Computed values

Crystal  Space group  Method  B<sub>0</sub> [GPa]
K2Al2Po3Te  Fmm2  PET-MAD-S 1.6 (machine-learned potential)  20